DFT results

* CoNiSi4 (R-3m), (11-20) facet, 5.6-Å-thick slab: DFT (PBE) D(E) averaged from about 0.2 eV below to about 0.2 eV above E_F 0.571 states/eV per atom
* TiN (P63/mmc), (10-10) surface, 5.0 Å film: DFT (PBE) D(E) averaged from about 0.2 eV below to about 0.2 eV above E_F 0.379 states/eV per atom
* Mn3Ge (Pm-3m), (111) facet, 6.2-Å-thick slab: DFT (PBEsol) D(E) averaged from about 0.2 eV below to about 0.2 eV above E_F 1.431 states/eV per atom, spin polarisation in the vicinity of the Fermi level 1.44 %, max. atomic spin moment m_s 1.926 μ_B
* TaAl (R-3m), (11-20) facet, 4.4-Å-thick slab: DFT (PBE) D(E) averaged from about 0.2 eV below to about 0.2 eV above E_F 0.827 states/eV per atom